Calculated properties

crystal & space group & method & result \\
\hline
AcAsTe & Pnma & HSE06 & calculated energy band gap 0.49 eV \\
PaAl3 & #139 & r2SCAN & crystal density 6.48 g cm⁻³; decomposition energy (negative if stable) 220 meV atom⁻¹; cohesive energy of the solid 4.35 eV/atom; DOS at the Fermi level 0.83 per eV per atom \\
CrOsB8 & #18 & PBE & heat of formation -0.12 eV/atom \\
Rb2O & R-3m & vdW-DF3-opt2 & E_exf per unit area 7.9 meV Å⁻² \\
RaPd2 & Fd-3m & r2SCAN & heat of formation -0.51 eV/atom \\
K2CS3 & C2/c & r2SCAN & calculated lowest direct bandgap 1.31 eV \\
CsAcMgPoTe2 & Cmcm & HSE06 & calculated lowest direct bandgap 2.81 eV \\
AgAuS & #62 & r2SCAN with spin-orbit coupling & r²SCAN spin-splitting energy ΔE at the VBM 0.000 meV; valence-band-edge Rashba constant calculated with r²SCAN 0.00 eV Å; r2SCAN spin splitting at the conduction band minimum 0.000 meV; Rashba coupling strength α_R at the bottom of the conduction band in r2SCAN 0.00 eV Å; ΔE_valley (VBM, r2SCAN) 0.000 meV \\
MnU2O2Te2 & P-4m2 & r2SCAN+rVV10 & heat of formation -2.06 eV/atom \\
CaSiAs2 & #122 & r2SCAN+rVV10 & crystal density 3.82 g cm⁻³; decomposition energy (negative if stable) 74 meV atom⁻¹; cohesive energy of the solid 3.99 eV/atom \\
TlRu2O4(AsO4) & #5 & r2SCAN & crystal density 6.08 g cm⁻³; decomposition energy (negative if stable) 78 meV atom⁻¹; cohesive energy of the solid 4.44 eV/atom \\
Na2FeAuF6 & #139 & r2SCAN+U & crystal density 4.20 g cm⁻³; decomposition energy (negative if stable) 318 meV atom⁻¹ \\